monoclinic Ca<sub>4</sub>CrCo<sub>2</sub>C<sub>5</sub> in #12
functional: DFT (r2SCAN)
V/N: 16 A^3/atom

Ta2Ru3Pt2 in C2/m
functional: DFT (r2SCAN)
V/N: 15 A^3/atom

trigonal Fr<sub>3</sub>Rb(TeO<sub>3</sub>)<sub>2</sub> in #164
functional: r2SCAN+rVV10
V/N: 26 A^3/atom

orthorhombic Tl<sub>2</sub>AuTaS<sub>4</sub> in #70
functional: r2SCAN+rVV10
V/N: 26 A^3/atom

rhombohedral Cs<sub>6</sub>WCl<sub>12</sub> in #148
functional: r2SCAN+rVV10
V/N: 44 A^3/atom

C12H10O2S2 in P21/c
functional: r2SCAN+rVV10
V/N: 10 A^3/atom

Sc3IrGa3Ge2 in P-62m
functional: DFT (r2SCAN)
V/N: 17 A^3/atom

orthorhombic Ba<sub>2</sub>NpO<sub>3</sub>N in #71
functional: DFT (r2SCAN)
V/N: 18 A^3/atom